Crystal & Symmetry & System & Functional & Result \\
\hline
CsVBr$_3$ & P6$_3$/mmc, hexagonal & (0001)-plane biaxial strain: +1.5% & DFT-PBEsol & lattice strain perpendicular to the (0001) planes -0.422 % \\
MgCd$_5$Se$_3$Te$_3$ & P3m1, trigonal & - & PET-OMAD-S (machine-learned potential) & frequency of the lowest Γ-point optical mode (negative values denote imaginary frequencies) 17.59 cm^-1 \\
TaNbRu$_2$ & Pmmm, orthorhombic & - & MACE-MPA-0 (machine-learned potential) & formation energy -0.26 eV/atom \\
CrCdSTe & P3m1 & +1% uniaxial strain along [1-100] & DFT-PBEsol & lattice parameter a 3.837 Å; unit-cell parameter c 6.675 Å; crystallographic density D$_x$ 6.364 g/cm^3; mean nearest-neighbour (NN) spacing 2.634 Å; smallest first-neighbour distance of tellurium 2.728 Å; largest Te–ligand distance in the first coordination shell 3.072 Å \\